DFT results

r2SCAN meta-GGA run on MgNiSi [Pnma] finished: width of the energy window where the principal components of Re ε differ in sign = 0.00 eV, C*ab = 11, CIELAB L* = 77, red–green coordinate a* = 3, yellowness (b*) = 10, minimum plasma energy over polarizations = 3.59 eV
r2SCAN meta-GGA run on Ca₂Lu₃Zn₂N₅ [I4/mmm] finished: width of the energy window where the principal components of Re ε differ in sign = 0.12 eV, C*ab = 8, CIELAB L* = 54, red–green coordinate a* = -2, yellowness (b*) = -8, minimum plasma energy over polarizations = 1.31 eV
r2SCAN meta-GGA run on CaAu₂Si₂ [I4/mmm] finished: width of the energy window where the principal components of Re ε differ in sign = 0.00 eV, CIELAB L* = 71, red–green coordinate a* = 2, minimum plasma energy over polarizations = 5.49 eV, middle principal plasma frequency normalised by the highest = 0.89, total solar absorptance of a smooth, flat surface = 44 %
r2SCAN meta-GGA run on La₂IrTe [R3̄m] finished: width of the energy window where the principal components of Re ε differ in sign = 0.00 eV, C*ab = 8, CIELAB L* = 68, red–green coordinate a* = 4, yellowness (b*) = -8, minimum plasma energy over polarizations = 3.46 eV